At the r2SCAN level, Ti₄Si₃Ge (Cm) shows a mean Si–neighbor distance (9 nearest neighbors) of 2.587 angstrom and a mean Ge–neighbor distance (9 nearest neighbors) of 2.598 angstrom.